DFT results

Within MACE-MPA-0 (machine-learned potential), a neutral O interstitial in orthorhombic ordered Sn0.5Ge0.5O2 (Cmmm, no. 65) (24-atom cell, μi = μi(pure element)) is found to have an E_form of 2.14 eV.
The neutral W vacancy (site 2 of 4) in trigonal ordered WSe1.75Te0.25 (P3m1, no. 156) (36-atom cell, μi = μi(pure element)) was studied in MACE-MPA-0+D3(BJ) (machine-learned potential), where its E_form equals 3.18 eV.
A neutral Li interstitial in Li8PbO6 (R-3) (30-atom cell, from the pure elements) was studied in vdW-DF-cx, where its E_form equals -0.44 eV.
A neutral Mo vacancy (site 2 of 2) in NbMoN2 (P3m1) (32-atom cell, from the pure elements) was studied in MACE-MPA-0 (machine-learned potential), where its E_form equals 0.96 eV.
The neutral Ag vacancy in B11 ZrAg (in the zirconium-rich limit, using a cell of 32 atoms) was studied in r2SCAN, where its E_form equals 1.05 eV.
A neutral Bi antisite on the S site in rhombohedral Pd3Bi2S2 (R-3m, no. 166) (28-atom cell, μi = μi(pure element)) was studied in PET-OMAD-S (machine-learned potential), where its E_form equals 0.75 eV.
The neutral Si vacancy in fluorite-type CoSi2 (Fm-3m, no. 225) (in the cobalt-rich limit, using a cell of 24 atoms) was studied in PBEsol (remark: doubtful: it includes the strain energy of another functional's geometry), where its E_form equals 2.04 eV.
Within PBE, the neutral Si vacancy (site 1 of 2) in monoclinic GeSi2N4 (Cc, no. 9) (28-atom cell, μi = μi(pure element)) is found to have an E_form of 9.72 eV.
A neutral Cu antisite on the In site in trigonal ScCu2InO4 (P-3m1, no. 164) (-1% biaxial (0001) strain, 32-atom supercell, elemental reference states) was studied in MACE-MPA-0 (machine-learned potential), where its E_form equals 2.72 eV.
Within PBE+D3(BJ), a neutral W antisite on the Mo site in hexagonal ordered W0.5Mo0.5S2 (P-6m2, no. 187) (24-atom cell, μi = μi(pure element)) is found to have an E_form of 0.14 eV.
A neutral Sb interstitial in monoclinic Mg3Sb2 (C2/m, no. 12) (Mg-rich chemical potentials, 30 atoms per supercell, biaxial ε∥ = -2% in (10-10)) was studied in PBEsol (remark: doubtful), where its E_form equals 3.10 eV.
The neutral Mg vacancy (site 3 of 4) in orthorhombic ordered Mg2Ge0.5Si0.5O4 (Ima2, no. 46) (28-atom cell, μi = μi(pure element)) was studied in PBE, where its E_form equals 8.46 eV.